crystal, symmetry, method, d ln μ/d ln V of the magnetic moment μ, B [GPa]
WCoSi, No. 62, r2SCAN, 14.2, 271